Within SevenNet-l3i5 (machine-learned potential), the (001) surface of WPt in Pmma (15.0 Å film) is found to have a surface energy σ of 1.49 J m⁻². Within SevenNet-l3i5 (machine-learned potential), an Ir3Ni2(100) slab in No. 12 (7.5 Å thick film) is found to have a surface energy σ of 2.54 J m⁻². a TaWO4(100) slab in No. 65 (14.0 Å thick film) was studied in PBE (remark: doubtful: it includes the strain energy of another functional's geometry), where its surface energy σ equals 1.27 J m⁻². Within PBEsol, a ZrPtSi(001) slab in No. 62 (7.5 Å thick film) is found to have a surface energy σ of 2.54 J m⁻².